First-principles data

RPBE on r2SCAN geometries predicts that Fe dissolved in cubic Ru-Ti compound RuTi in Pm-3m, No. 221 (rich limits from the elemental reference phases or the onset of spontaneous vacancy formation, neglecting secondary compound phases) (remark: the same calculation in r2SCAN missed its lab check; this route is in doubt) has a Ru-rich equilibrium activation enthalpy of diffusion via V_Ru, with its most stable site as the zero of energy of 6.98 eV, an equilibrium activation energy for diffusion by the Ti vacancy mechanism, relative to its most stable site (Ru-rich limit) of 4.48 eV, an equilibrium activation energy for diffusion by the Ru vacancy mechanism, relative to its most stable site (Ti-rich limit) of 4.91 eV and a Ti-rich equilibrium activation enthalpy of diffusion via V_Ti, with its most stable site as the zero of energy of 8.34 eV.